- La2MnTiO6 [P21/c]: r2SCAN+U bulk modulus K 159 GPa
- BBe$_2$N$_4$P [Pc, no. 7]: DFT-r2SCAN G-modulus 238 GPa, E-modulus 552 GPa